When the (11-20) surface of BaAu2Sn (R-3m) (11.9 Å film) is calculated with rMS-RPBEl (remark: doubtful: it includes the strain energy of another functional's geometry), the E_surf is 0.5 J m-2.
We ran HSE12s on Al1 Fe26 (Fm-3m) and found that its density of states within about 0.4 eV of the Fermi energy is 0.476 states/eV per atom, its spin polarization ratio near the Fermi energy is -70.34 % and its maximum local spin moment is 3.311 Bohr magnetons.
We ran HISS on a neutral S vacancy defect (site 1 of 4) in Hf3 S8 Te2 Zr2 (P-3m1) (simulation box of 45 atoms) and found that its density of states within about 0.4 eV of the Fermi energy is 0.233 states/eV per atom.
We ran PBEsol on a (11-20)-oriented surface of As1 P1 Sc2 (P6_3/mmc) (7.5 Å thick film) and found that its E_surf is 1.4 J m-2.
When Cd substituting for In in In1 Pt6 W1 (P4/mmm) (1 out of 4) is calculated with r²SCAN, the density of states within about 0.4 eV of the Fermi energy is 0.580 states/eV per atom.
When a (110)-oriented surface of Al1 La3 Zn2 (P4/mmm) (5.2 Å thick film) is calculated with HSE06 (remark: doubtful: it includes the strain energy of another functional's geometry), the E_surf is 0.8 J m-2.
We ran PBEsol on Pb substituting for Ga (next to 3 As and 1 P) in As3 Ga3 In1 P1 (Pmm2) (1 out of 12) and found that its substitution energy E_sub is 1.7 eV.
When Au2 Sn4 Sr3 (C2/m) is calculated with r²SCAN, the calculated band gap is 0.0 eV.
We ran r²SCAN on a (010)-oriented surface of O4 Sc1 Y1 (Cm) (3.5 Å thick film) and found that its electron affinity χ is 1.7 eV.
We ran r²SCAN on Ca substituting for La in Co2 La1 Ru1 (R3m) (1 out of 8) (remark: doubtful: it includes the strain energy of another functional's geometry) and found that its substitution energy E_sub is 0.6 eV.
When the (110) surface of TiTaMoRh (F-43m) (8.8 Å film) is calculated with PBEsol, the E_surf is 2.8 J m-2.
We ran PET-OMAD-S (machine-learned potential) on Ta5Mo2 (R-3m) and found that its incompressibility is 196 GPa.
We ran WC on Cl substituting for O (site 2 of 3) in WPO5 (C2/c) (1 in 20) (remark: doubtful: it includes the strain energy of another functional's geometry) and found that its substitution energy E_sub is 3.3 eV.
When Ga substituting for Si in Mn5Si3-type Nb5Si3 (1 out of 12) is calculated with HSE06, the substitution energy E_sub is 0.7 eV.
When Al1 S1 (Fm-3m) is calculated with vdW-DF-cx, the calculated band gap is 0.0 eV.
When Zn substituting for Si (10-fold site) in W3Si4 (I4/mmm) (12.5% Zn) is calculated with AM05, the density of states within about 0.4 eV of the Fermi energy is 0.295 states/eV per atom.
When Ag2 S3 Se2 Sr2 Zr1 (C2/m) is calculated with PBEsol, the E_mix (ref. Sr2Ag2ZrS5 and Sr2Ag2ZrSe5, both C2/m) is 7.952 meV/atom.
We ran PBEsol on a (10-11)-oriented surface of Co3 Fe2 (R-3m) (8.5 Å thick film) (remark: not the ground state) and found that its density of states within about 0.2 eV of the Fermi energy is 1.097 states/eV per atom, its spin polarization ratio near the Fermi energy is -55.07 % and its maximum local spin moment is 2.741 Bohr magnetons.
We ran HSE06 on Ge2 Mo3 Si4 (I4/mmm) and found that its density of states within about 0.4 eV of the Fermi energy is 0.072 states/eV per atom, its VRH shear modulus G is 189.1 GPa, its isotropic Young's modulus in the Voigt–Reuss–Hill (VRH) scheme is 438.5 GPa, its elastic stiffness c11 is 413.1 GPa, its elastic stiffness c12 is 118.7 GPa and its elastic stiffness c13 is 92.86 GPa.
We ran evGW0@r²SCAN on Se substituting for C in C2 Mg1 (P4_2/mnm) (1 out of 32) and found that its calculated HOMO-LUMO gap is 1.967 eV.
When Ga substituting for Ge in CuTiGe (I4/mmm) (1 in 18) is calculated with SG4 (remark: doubtful: it includes the strain energy of another functional's geometry), the substitution energy E_sub is 0.6 eV.
We ran PBEsol on Bi2 Ca1 In3 (C2/c) and found that its average volume per atom is 28 Å3/atom.
We ran optB88-vdW on Ag1 Rh4 Sb3 Sr2 (P-4m2) and found that its density of states within about 0.4 eV of the Fermi energy is 0.662 states/eV per atom.
When a (010)-oriented surface of B4 Re1 U1 (Cmmm) (4.6 Å thick film) is calculated with rVV10+SOC, the density of states within about 0.2 eV of the Fermi energy is 0.986 states/eV per atom.